DFT results

Formula	Space group	System	Method	Remark	¹⁷O C_Q [MHz]
monoclinic hafnium(IV) oxide	P2_1/c	Al substitutional on Hf (Al_Hf), charge +1, spin 1, about C1 symmetry, nucleus: O with 3 Hf at 2.03 to 2.18 Å, 2.71 Å from the atom with the most spin	DD-PBE0 on HSE06 geometries	a lower, rearranged state exists; the sign means little, as η is near 1	1.27